{"compound": "BeCu2Cl4", "space_group": "I-42m", "method": "r2SCAN+D4", "remark": "doubtful: it includes the strain energy of another functional's geometry", "ΔH_f [eV/atom]": -1.05}
{"compound": "KLiMgS2", "space_group": "I-4m2", "method": "MACE-MPA-0+D3(BJ) (machine-learned potential)", "remark": "without LO-TO splitting", "highest-frequency Γ mode without LO–TO splitting [cm^-1]": 406}
{"compound": "ordered Sn0.25Si0.25Ge0.5", "space_group": "Pmm2", "system": "uniaxially strained by -2.4% along [100], zero transverse strain", "method": "DFT-LDA", "strain energy [meV atom⁻¹]": 5.717, "stress along the uniaxial loading direction (positive for tension) [GPa]": -3.223}
{"compound": "Cd2Pb3S3Se2", "space_group": "Imm2", "method": "GGA-PBEsol", "mean atomic volume [Å^3/atom]": 31.9}
{"compound": "Ag2HgSiTe4", "space_group": "I-42m", "method": "GGA-PBEsol", "bulk modulus K [GPa]": 48}
{"compound": "LaCu4Ag2", "space_group": "I4/mmm", "method": "HSE06 hybrid DFT", "remark": "doubtful: it includes the strain energy of another functional's geometry", "ΔH_f [eV/atom]": -0.09}
{"compound": "HfTi2Zn", "space_group": "P4/mmm", "method": "HSE06 hybrid DFT", "remark": "without LO-TO splitting", "highest-frequency Γ mode without LO–TO splitting [cm^-1]": 227}
{"compound": "27R-SiC", "system": "-1.5% uniaxial strain parallel to [1-100]", "method": "r2SCAN meta-GGA", "strain energy [meV atom⁻¹]": 3.677, "stress along the uniaxial loading direction (positive for tension) [GPa]": -7.623}